DFT results

Crystal; Symmetry; Case; Method; Remark; Calculated band gap [eV]
zeta-Ti4N3; -; -; OFR2; -; 0.00
TiZrSeTe3; P1; -; r2SCAN+D3(BJ); -; 0.00
BaMn2Bi2; I4/mmm; (100)-oriented surface, slab thickness = 6.8 Å; HSE12; not the ground state; 0.00
IrB (iridium monoboride); -; slab model of the (11-20) surface, slab thickness of about 14 Å; LDA; -; 0.00
MgLaAu4Zn2; R-3m; -; PBEsol; -; 0.00
SrI2; R-3m; sheet, 1 layer; HISS; -; 5.73
V3C; Pnma; (010) surface, 16.4 Å film; r2SCAN+rVV10; -; 0.00
PdPb2; -; slab model of the (100) surface, ≈14 Å thick, Pb → In substitution at the outermost Pb sites; HSE06; -; 0.00
MgIrGe; P4/nmm; (100)-oriented surface, slab thickness = 12.2 Å; r2SCAN; -; 0.00
Hf2ZrN2; R3m; (11-20)-oriented surface, slab thickness = 11.2 Å; HSE06; -; 0.00
RbK2NbO4; I-42m; (100)-oriented surface, slab thickness = 5.9 Å; HISS; -; 5.17
Pt7Ni2; -; slab model of the (11-20) surface, around 7 Å thick, {211} surface in the parent cubic setting, substitutional Au on the outermost Pt sites; HSE06; -; 0.00
Mg4La2PtAg; Amm2; (110)-oriented surface, slab thickness = 7.8 Å; PBEsol; -; 0.00
La3PdPt3Ga4; Imm2; -; HSE06; -; 0.00
Zr5Ti4Ir4; I4/m; (101)-oriented surface, slab thickness = 7.9 Å; PBEsol; -; 0.00
Sr2Cu2CoO2Se2; I4/mmm; -; LDA+SOC; -; 0.00